[LDA] W2Se3S (Cm), sheet, 1 layer (remark: doubtful): E_vac − E_CBM = 3.6 eV
[r2SCAN] CdZnO2 (P3m1), (11-20) surface, 16.8 Å film: E_vac − E_CBM = 4.9 eV
[PBE] Li3PS2Se2 (No. 113), (100)-oriented surface, 6.2 Å film: E_vac − E_CBM = 3.5 eV
[PBEsol] HfZrN2Cl2 (No. 160), ultrathin sheet, 2 layers (remark: doubtful): E_vac − E_CBM = 4.8 eV